α-cristobalite SiO₂(101) surface with 4.9 single silanol groups per nm², band of the O-H stretch of OH bonded to Ir and Si (one mode per cell) at the reacting site after the step O-H* + Ir(EtCp)(cod) → O-Ir(cod)* + EtCpH (cod = 1,5-cyclooctadiene), A_cell = 1.6 nm² / r2SCAN+rVV10 (remark: such values missed their lab check in r2SCAN+rVV10; the product may have lower forms) / harm. freq.: 3739 cm-1 / fundamental frequency in the Morse oscillator model: 3547 cm-1 / vibrational wavenumber in the harmonic approximation with hydrogen exchanged for deuterium: 2721 cm-1